Calculated properties

Within r2SCAN+rVV10, an antipolar Pbca ZrO2 (010) slab in vacuum (6 cation layers) (indexed with a = 10.1 Å, b = 5.3 Å, c = 5.1 Å, no adsorbates) (remark: the same calculation in HSE06 missed its lab check; the k-mesh can miss a band edge) is found to have an ionisation energy (from the bulk band edge, mean of both faces) of 8.93 eV.
Within ωB97M-V//ωB97X-D3(BJ), the dissociation of Rh(CO)⁻ into Rh⁻ and CO in the gas phase (remark: not checked against measurements; unsure, as CCSD(T) disagrees; an atom's spin-orbit lowering may be too small) is found to have a dissociation energy at 0 K of 2.00 eV.
YPd2Al in P6_3/mmc, no. 194 (geometry optimized at the r²SCAN level) was studied in HSE06 + Boltzmann transport with a constant relaxation time (remark: the same calculation in r2SCAN missed its lab check on Hall coefficients for a constant mean free path; the mean Hall coefficient's sign depends on the scattering that is assumed), where its ordinary weak-field Hall coefficient at 295 K (negative if electron-like) (field along a) equals 0.107 ×10⁻¹⁰ m³/C, its ordinary weak-field Hall coefficient at 295 K (negative if electron-like) (field along c) equals 0.303 ×10⁻¹⁰ m³/C and its ordinary weak-field Hall coefficient at 295 K (negative if electron-like) (averaged over directions) equals 0.172 ×10⁻¹⁰ m³/C.
Within RPBE//rev-vdW-DF2, the reaction Ir(acac)(CO)2* → Ir(CH3C(O)CC(CH3)O)(CO)2* + H* on Ir(111) (acac: acetylacetonate) is found to have an activation barrier from the adsorbed reactant of 1.53 eV and an energy of the transition state relative to the gas-phase reactant of 0.57 eV.
Within r2SCAN+rVV10, m-phase Hf0.5Zr0.5O2 with P21/c symmetry (+2% biaxial strain relative to the polar phase's (001) plane, lowest-energy orientation for this phase, one Hf16Zr16O64 SQS cell) is found to have a mean Bader charge of Hf of 2.72 e, a mean Bader charge of Zr of 2.69 e and a mean Bader charge of O of -1.35 e.
The reaction C4H10O3P* + H* → BuPO3H2 at a full inhibitor layer of butylphosphonic acid (bound by BuPO3H2 + OH* → PC4H10O3* + H2O; 3.3 per nm²) on non-crystalline HfO2 with 6.7 surface OH groups per square nanometer (A = 1.19 nm² per cell) was studied in transition-state theory on optB88-vdW//r2SCAN+rVV10 (remark: r2SCAN+rVV10 missed its lab check on layers' densities and losses; an unconfirmed saddle; one patch of a glass that a learned potential made; other bonds change too; with estimated vibrations), where its Arrhenius activation energy of the forward reaction (250 °C) equals 0.63 eV and its log10 of the rate constant of the forward reaction in s⁻¹ (250 °C) equals 7.7.
The band of the bend of OH bonded to Si (the lower in wavenumber of 2 such; one mode per cell) at the reacting site after the step O-H* + O-SiMe2(NMe2)* → (O)2SiMe2* + HNMe2 (earlier: SiMe2(NMe2)2 binds at O-H and loses NMe2 as HNMe2) on amorphous SiO2 surface carrying 4.1 × 10¹⁴ OH/cm² (in-plane cell area of 1.5 nm²) was studied in r2SCAN+rVV10 (remark: not checked against measurements; one small patch, and a learned potential made the glass; the product may have lower forms), where its infrared intensity (per cell, field normal to the surface) equals 48 km/mol.
A Ga atom (bonded to 4 O; 3.94 Å from the defect) at interstitial H (charge +1; as a hydroxyl; nearest metals Ga at 2.5 Å, Ga at 2.7 Å, In at 2.8 Å, Ga at 3.3 Å and Ga at 3.9 Å) in amorphous InGaZnO4 of low density (4.75 g/cm³) was studied in LAK on r2SCAN geometries (remark: such values missed their lab check; a learned potential made the glass; includes a lasting rearrangement of the glass), where its quadrupole coupling C_Q of ⁷¹Ga equals 13.5 MHz.
An I atom (bonded to Si of the surface) of reacted SiH2I2 (split into ClH2ISi (with Cl from the slab, with no bond to the surface) and I (on Si)) on dimerized Si(100) (2×1) with a monolayer of Cl, one on each dimer atom (surface coverage 0.85 nm⁻²) was studied in r2SCAN ΔSCF on r2SCAN+rVV10 geometries (remark: its lab check passed, but had no case like this; other products may be lower), where its core-level I 3d5/2 binding energy (from the vacuum level of the adsorbate-free surface, calibrated to one measured line) equals 625.00 eV.
Within r2SCAN+rVV10//rev-vdW-DF2, the ALD surface step N2H4* + Cl* → NH2NH* + HCl* on Ru(0001) with 6.9 nm⁻² of preadsorbed Cl (in-plane cell area 1.02 nm²) (remark: the same calculation in rev-vdW-DF2 missed its lab check on clean surfaces' barriers; an adsorbed state may be short-lived; the barrier may be too high, as the path starts above the reactants' lowest state) is found to have a reverse activation barrier from the separately adsorbed products of 0.45 eV.
the gas-phase dissociative ionization e⁻ + AlMe2(StBu) → AlMe2⁺ + StBu + 2 e⁻ was studied in ωB97M-V//ωB97X-D3(BJ) (remark: not checked against measurements), where its thermochemical threshold energy at 0 K equals 10.05 eV.
Within harmonic transition-state theory on rev-vdW-DF2, the H-transfer step from adsorbed CH2C(O)O to the Mo(321) surface, CH2C(O)O* → CHC(O)O* + H* (remark: this method missed its lab check on barriers) is found to have a log10 of the forward rate constant in s⁻¹ (200 °C) of 8.3, a log10 of the forward rate constant in s⁻¹ (300 °C) of 9.1, a log10 of the forward rate constant in s⁻¹ (400 °C) of 9.8 and a log10 of the backward rate constant in s⁻¹ (300 °C, per site at unit coverages) of 4.4.
Os2B3 in P6_3/mmc, no. 194 (geometry optimized at the r²SCAN level) was studied in HSE06, where its mean Fermi velocity equals 9.40 ×10⁵ m/s.
Within GGA-PBEsol, Mg migration by the vacancy mechanism in Rh in Fm-3m (path: the lowest for long-range travel, on Rh's site, paired with a vacancy of Rh) (remark: this method missed its lab check) is found to have a lowest principal value of the saddle's elastic dipole less the ground state's orientation average (positive if it expands the crystal) of -1.6 eV, a middle principal value of the saddle's elastic dipole less the ground state's orientation average (positive if it expands the crystal) of 2.4 eV and a highest principal value of the saddle's elastic dipole less the ground state's orientation average (positive if it expands the crystal) of 14.1 eV.
Within r2SCAN+rVV10, the reaction C2H5O* + H2O → EtOH + OH* at a full inhibitor layer of ethanol (bound by EtOH + OH* → C2H5O* + H2O; 4.1 per nm²) on amorphous TiO2 with 4.1 OH per nm² (1.46 nm² cell) (remark: one patch of a glass that a learned potential made) is found to have a Bader charge of the reacting Ti atom at the transition state of 2.35 e and a Bader charge of the reacting H atom at the transition state of 0.62 e.
A C atom (in C3H9Si; bonded to 3 H and Si; one of 3 alike) of reacted SiMe3Cl (split into C3H9Si (on Pt) and Cl (on Pt)) on clean (111) surface of platinum (surface coverage 0.94 nm⁻²) was studied in r2SCAN+rVV10 (remark: other products may be lower), where its shortest bond length C-H equals 1.09 Å, its longest bond length C-H equals 1.10 Å, its bond length C-Si equals 1.87 Å and its height above the adsorbate-free surface's top heavy atom equals 3.2 Å.